crystal	symmetry	system	functional	remark	formation energy [eV]	experiment
Al5P4As	R3m	point defect V_P^× (site 1 of 4), 30-atom simulation cell, with respect to the elemental phases	GGA-PBE	doubtful: it includes the strain energy of another functional's geometry	4.09	-
Sn2CdZn3O8	Pm	point defect O_i^×, 28-atom simulation cell, with respect to the elemental phases	GGA-PBEsol	-	1.48	-
AlWNbC	P-6m2	point defect V_W^×, 32-atom simulation cell, with respect to the elemental phases	GGA-PBE	-	1.19	-
Ge3Si	P-6m2	neutral Si vacancy, 32-atom cell, Ge-rich	r²SCAN	-	2.81	-
fluorite-type PtAl2	Fm-3m	neutral Al-on-Pt antisite, 24-atom cell, Al-rich	optB88-vdW	doubtful	-0.10	-
Ga3InAs4	Amm2	point defect V_Ga^× (site 2 of 2), 32-atom simulation cell, with respect to the elemental phases	PBE+D3(BJ)	doubtful: it includes the strain energy of another functional's geometry	3.07	-
TaC	I4/mmm	neutral C vacancy, under -1.6% of biaxial strain in the (001) plane, 32-atom cell, C-rich	rSCAN	doubtful: it includes the strain energy of another functional's geometry	0.73	-
Nb2TaN3	R32	point defect V_Ta^×, 24-atom supercell at -1% equibiaxial strain parallel to (0001), pure elements as reservoirs	GGA-PBEsol	-	3.84	-
AlCuTi2	Pmmm	point defect N_i^×, 32-atom simulation cell, with respect to the elemental phases	PET-OMat-S (machine-learned potential)	-	-2.60	-
Ge2SeTe	P3m1	point defect V_Ge^× (site 4 of 6), 36-atom simulation cell, with respect to the elemental phases	GGA-PBEsol	-	0.46	-
CuPt-type GaInAs2	-	point defect In_i^×, 28-atom simulation cell, with respect to the elemental phases	GGA-PBEsol	-	2.86	-
ReNbSi	P31m	point defect V_Si^× (9-fold site), 27-atom simulation cell, with respect to the elemental phases	GGA-PBE	-	2.15	-
Cu2Mg	Fd-3m	point defect O_i^×, Cu-rich case, periodic cell with 24 atoms	r²SCAN	-	-2.14	-
C15 Cr2Nb	Fd-3m	point defect Nb_Cr^×, Cr-rich case, periodic cell with 24 atoms	GGA-PBEsol	-	0.83	-
Al2InP2As	Imm2	point defect As_In^×, 30-atom simulation cell, with respect to the elemental phases	GGA-PBE	doubtful: it includes the strain energy of another functional's geometry	1.53	-
2H-tantalum disulphide	P6_3/mmc	point defect V_S^×, Ta-rich case, periodic cell with 24 atoms	PBE+D3(BJ)	-	1.21	-
face-centered cubic iridium	-	point defect V_Ir^×, 27-atom simulation cell, with respect to the elemental phases	GGA-PBEsol	doubtful	2.37	Ir (Fm-3m): vacancy formation energy 1.97 eV
BeZrSi	Cmcm	point defect Be_Si^×, +0.75% biaxial epitaxial strain on (10-10) (ordered-phase indexing), 24-atom simulation cell, elemental phases as reference	LDA	-	1.67	-
W2Nb2S3Se5	P3m1	point defect Se_S^× (site 3 of 3), 36-atom simulation cell, with respect to the elemental phases	rev-vdW-DF2	doubtful: it includes the strain energy of another functional's geometry	0.66	-
ScInAl2O6	R3	neutral Al-on-In antisite, 40-atom cell, from the pure elements	GGA-PBE	doubtful: it includes the strain energy of another functional's geometry	-3.39	-
NbTaO5	Pm	point defect Ta_i^×, 28-atom simulation cell, with respect to the elemental phases	optB88-vdW	doubtful: it includes the strain energy of another functional's geometry	0.78	-
Fe	I4/mmm	neutral H interstitial, 32-atom cell, from the pure elements	SevenNet-l3i5 (machine-learned potential)	doubtful	0.40	-
RuPdSi4	R-3m	neutral Si-on-Ru antisite, 24-atom cell, from the pure elements	GGA-PBE	-	1.83	-
AlB5As6	Pm	point defect V_B^× (site 4 of 5), 24-atom simulation cell, with respect to the elemental phases	GGA-PBEsol	doubtful	1.40	-